fluorite-type niobium dihydride, crystal structure from r2SCAN by LAK + Boltzmann transport with a constant mean free path (remark: not checked against measurements) => orbital contribution to the transverse MR ratio (3-axis avg., B·λ = 100 T·nm) 0.44 %, orbital contribution to the transverse MR ratio (3-axis avg., B·λ = 1000 T·nm) 14 %, longitudinal orbital magnetoresistance Δρ/ρ at Bℓ = 100 T nm, averaged over three axes 0.11 %, longitudinal orbital magnetoresistance Δρ/ρ at Bℓ = 1000 T nm, averaged over three axes 3.5 %
HfPtGa [P-62c], r2SCAN structure by LAK + Boltzmann transport with a constant mean free path (remark: not checked against measurements) => orbital contribution to the transverse MR ratio (3-axis avg., B·λ = 100 T·nm) 1.9 %, orbital contribution to the transverse MR ratio (3-axis avg., B·λ = 1000 T·nm) 62 %, longitudinal orbital magnetoresistance Δρ/ρ at Bℓ = 100 T nm, averaged over three axes 0.75 %, longitudinal orbital magnetoresistance Δρ/ρ at Bℓ = 1000 T nm, averaged over three axes 21 %
CaC2-type yttrium dicarbide, crystal structure from r2SCAN by LAK + Boltzmann transport with a constant mean free path (remark: not checked against measurements) => orbital contribution to the transverse MR ratio (3-axis avg., B·λ = 100 T·nm) 0.87 %, orbital contribution to the transverse MR ratio (3-axis avg., B·λ = 1000 T·nm) 15 %, longitudinal orbital magnetoresistance Δρ/ρ at Bℓ = 100 T nm, averaged over three axes 0.15 %, longitudinal orbital magnetoresistance Δρ/ρ at Bℓ = 1000 T nm, averaged over three axes 3.5 %
filled β-Mn-type Mo3Pt2N, crystal structure from r2SCAN by r2SCAN + spin-orbit coupling + Boltzmann transport with a constant mean free path (remark: not checked against measurements) => orbital contribution to the transverse MR ratio (3-axis avg., B·λ = 100 T·nm) 4.3 %, orbital contribution to the transverse MR ratio (3-axis avg., B·λ = 1000 T·nm) 100 %, longitudinal orbital magnetoresistance Δρ/ρ at Bℓ = 100 T nm, averaged over three axes 1.6 %, longitudinal orbital magnetoresistance Δρ/ρ at Bℓ = 1000 T nm, averaged over three axes 17 %